According to r2SCAN meta-GGA, K3NaCr2O8 (P-3m1) has a Cr–O nearest-neighbor distance of 1.62 Å, a Na–O nearest-neighbor distance of 2.34 Å and a K–O nearest-neighbor distance of 2.59 Å.
At the r2SCAN+U level, Mo$_{2}$Si$_{4}$O$_{23}$P$_{4}$ (P$\bar{1}$) shows a P–O nearest-neighbor distance of 1.50 Å, a Si–O nearest-neighbor distance of 1.59 Å and a Mo–O nearest-neighbor distance of 1.67 Å.
According to r2SCAN meta-GGA, X2-Sc$_{2}$SiO$_{5}$ (C2/c) has a Si–O nearest-neighbor distance of 1.62 Å and a Sc–O nearest-neighbor distance of 2.00 Å.
At the r2SCAN meta-GGA level, gamma-BaP$_{2}$O$_{6}$ shows a P–O nearest-neighbor distance of 1.48 Å and a Ba–O nearest-neighbor distance of 2.70 Å.
According to r2SCAN meta-GGA, strontium manganese nitride (Sr$_{3}$MnN$_{3}$) (P6$_{3}$/m) has a Mn–N nearest-neighbor distance of 1.74 Å and a Sr–N nearest-neighbor distance of 2.63 Å.
At the r2SCAN meta-GGA level, sodium neptunium oxide (Na$_{5}$NpO$_{6}$) (C2/m) shows a Np–O nearest-neighbor distance of 2.00 Å and a Na–O nearest-neighbor distance of 2.33 Å.
According to r2SCAN meta-GGA, barium magnesium gallium nitride (BaMg$_{2}$Ga$_{2}$N$_{4}$) (Cm) has a Ga–N nearest-neighbor distance of 1.94 Å, a Mg–N nearest-neighbor distance of 2.04 Å and a Ba–N nearest-neighbor distance of 2.85 Å.
According to r2SCAN meta-GGA, SrMgH4 (Cmc21) has a Mg–H nearest-neighbor distance of 1.88 Å and a Sr–H nearest-neighbor distance of 2.43 Å.
At the r2SCAN meta-GGA level, UNa$_{2}$Te$_{2}$O$_{10}$ (C2/m) shows a Te–O nearest-neighbor distance of 1.80 Å, a U–O nearest-neighbor distance of 1.81 Å and a Na–O nearest-neighbor distance of 2.33 Å.
At the r2SCAN meta-GGA level, Li2CdSnS4 (Pmn21) shows a Sn–S nearest-neighbor distance of 2.40 Å, a Li–S nearest-neighbor distance of 2.42 Å and a Cd–S nearest-neighbor distance of 2.54 Å.
According to r2SCAN meta-GGA, rubidium calcium iron arsenide (RbCaFe$_{4}$As$_{4}$) (P4/mmm) has a Fe–As nearest-neighbor distance of 2.41 Å, a Ca–As nearest-neighbor distance of 3.20 Å and a Rb–As nearest-neighbor distance of 3.56 Å.
According to r2SCAN meta-GGA, silver gold fluoride (Ag$_{2}$AuF$_{8}$) (C2/m) has an Au–F nearest-neighbor distance of 1.95 Å and an Ag–F nearest-neighbor distance of 2.14 Å.
According to r2SCAN+rVV10, NaAlTe2 (I4/mcm) has an Al–Te nearest-neighbor distance of 2.64 Å and a closest Na–Na contact distance of 3.41 Å.
At the r2SCAN+rVV10 level, Mo$_{2}$WSe$_{4}$S$_{2}$ (P3m1) shows a W–S nearest-neighbor distance of 2.43 Å and a Mo–Se nearest-neighbor distance of 2.52 Å.
According to r2SCAN meta-GGA, tin niobium sulfide (SnNb$_{3}$S$_{6}$) (P6$_{3}$/mcm) has a Nb–S nearest-neighbor distance of 2.48 Å and a Sn–S nearest-neighbor distance of 2.84 Å.
According to r2SCAN+U, BaMnSe$_{2}$O$_{8}$ (R$\bar{3}$) has a Se–O nearest-neighbor distance of 1.65 Å, a Mn–O nearest-neighbor distance of 2.18 Å and a Ba–O nearest-neighbor distance of 2.97 Å.
At the r2SCAN+U level, CrMoO3 (R-3) shows a Cr–O nearest-neighbor distance of 1.97 Å and a Mo–O nearest-neighbor distance of 2.11 Å.
According to r2SCAN+rVV10, yttrium magnesium scandium selenide (YMgScSe$_{4}$) (Imma) has a Mg–Se nearest-neighbor distance of 2.56 Å, a Sc–Se nearest-neighbor distance of 2.71 Å and an Y–Se nearest-neighbor distance of 2.82 Å.
At the r2SCAN meta-GGA level, Pr$_{4}$O$_{8}$PCl (Pmn2$_{1}$) shows a P–O nearest-neighbor distance of 1.54 Å, a Pr–O nearest-neighbor distance of 2.35 Å and an O–Cl nearest-neighbor distance of 2.99 Å.
According to r2SCAN+U, potassium manganese vanadium oxide (K$_{2}$MnV$_{2}$O$_{7}$) (P$\bar{4}$2$_{1}$m) has a V–O nearest-neighbor distance of 1.65 Å, a Mn–O nearest-neighbor distance of 2.02 Å and a K–O nearest-neighbor distance of 2.75 Å.
At the r2SCAN meta-GGA level, SrMgNiH4 (P213) shows a Ni–H nearest-neighbor distance of 1.58 Å, a Mg–H nearest-neighbor distance of 2.14 Å and a Sr–H nearest-neighbor distance of 2.51 Å.
At the r2SCAN+U level, FeTi4(PO4)6 (P-1) shows a P–O nearest-neighbor distance of 1.51 Å, a Ti–O nearest-neighbor distance of 1.86 Å and a Fe–O nearest-neighbor distance of 2.16 Å.
According to r2SCAN meta-GGA, CrO(SeO4) (P-1) has a Se–O nearest-neighbor distance of 1.64 Å and a Cr–O nearest-neighbor distance of 1.72 Å.
At the r2SCAN meta-GGA level, titanium tantalum nitride (TiTaN) (P3m1) shows a Ti–N nearest-neighbor distance of 2.10 Å and a Ta–N nearest-neighbor distance of 2.17 Å.